With PET-MAD, by classical dynamics, we obtain for rhombohedral Be3N9Ta2Ti5 in R3m, rhombohedral (element: N, temperature: 1200, vacancies: 2) (remark: an upper limit) a base-10 logarithm of the nitrogen tracer diffusivity D* (or its upper bound) at 1200 K and 2% vacancies on the N sublattice, by MD using a universal MLIP of -8.17 cm²/s.